Simulation summary

hydroxylated α-cristobalite SiO$_2$(101) (single silanols, 4.9 OH/nm²), reaction Y-O-H* + SiH3(NiPr2) → Y-O-SiH3* + HNiPr2 (next cycle's ligand exchange; following O-H* + YCp3 → O-Y(C5H5)2* + CpH and then O-Y(C5H5)2* + H2O → O-Y(C5H5)(OH)* + CpH and then O-Y(C5H5)(OH)* + H2O → O-Y(OH)2* + CpH; the grafted Y is bonded to three O and one OH of the surface), 1.63 nm² supercell by HSE06-D3(BJ)//r2SCAN+rVV10 (remark: a surface group had already gained or lost an atom, unlike in the equation; the reference surface relaxed to a lower form; the starting fragment isn't quite the equation's) → theoretical gap of the thin slab with its surface states (before the step) 6.53 eV, highest occupied level of the slab (before the step, relative to vacuum) -7.69 eV, lowest unoccupied level of the slab (before the step, relative to vacuum) -1.17 eV, theoretical gap of the thin slab with its surface states (at the transition state) 5.02 eV, theoretical gap of the thin slab with its surface states (after the step, with any gaseous product gone) 6.38 eV, highest occupied level of the slab (after the step, with any gaseous product gone, relative to vacuum) -7.89 eV